Simulation summary

ZrCl$_3$ [P6$_3$/mcm, No. 193] by revPBE (remark: it relaxed far from the starting structure) => spin moment of Zr 0.00 μB
Ba$_2$SnSe$_2$S$_2$ [P2$_1$/m, No. 11] by r2SCAN + spin-orbit coupling => undoped conductivity over relaxation time (900 K) 1.2e-05 ×10¹⁸ per Ω m s
a-AlN, cobalt at the aluminum position, site-averaged by HSE06 (remark: this method failed its lab check in oxides; a learned potential made the glass) => transition level above valence band (0/-1) 1.22 eV, transition level below conduction band (0/-1) 2.30 eV
SrAuGa$_6$ [P4/mmm, No. 123] by r2SCAN => quadrupole coupling size (Au) 111 MHz, highest NQR line (Au) 55.6 MHz
Ti4Co3Cu [Pmmm] by r2SCAN + spin-orbit coupling => magnetic anisotropy constant 0.014 MJ/m³, magnetic anisotropy energy 0.0031 meV per magnetic atom
BaFeAsF [P4/nmm, No. 129] by r2SCAN shifted to the HSE06 gap => refractive index at long wavelengths 2.77, electronic permittivity 7.74, refractive index at 589 nm 3.24, birefringence at long wavelengths 0.666, birefringence at 589 nm 0.971, onset of direct absorption at 1 per μm 1.73 eV
LaSe$_2$ [P2$_1$/c, No. 14] by HSE06 + spin-orbit coupling => undoped conductivity over relaxation time (300 K) 9e-06 ×10¹⁸ per Ω m s
Ba2Zn3In4Al [P-4m2] by r2SCAN => universal anisotropy index 0.33
Pt$_6$In$_2$B [Fm-3m, No. 225] by r2SCAN => field gradient Vzz (Pt) -8.68 ×10²¹ V/m², field gradient's asymmetry (Pt) 0.00
Ag$_2$GeTe$_3$ [Cmc2$_1$, No. 36] by r2SCAN+rVV10 and r2SCAN => hole polaron mass 0.35 m_e
KScO$_2$ [R-3m, No. 166], iron at the scandium position by r2SCAN with HSE06 band edges => transition level below conduction band (-1/-2) 0.13 eV
Lu$_4$Hf$_3$O$_{12}$ [P-1, No. 2], niobium at the hafnium position, on the 1a site, fractional coordinates 0, 0, 0 by r2SCAN with HSE06 band edges => zero phonon line (hole capture at charge 0) 4.17 eV, relaxation energy (hole capture at charge 0) 1.07 eV, mean phonon energy (hole capture at charge 0) 71 meV, lower bound on the Huang Rhys factor (hole capture at charge 0) 15.0, classical barrier to nonradiative capture (hole capture at charge 0) 2.24 eV, emission peak if radiative (hole capture at charge 0) 3.10 eV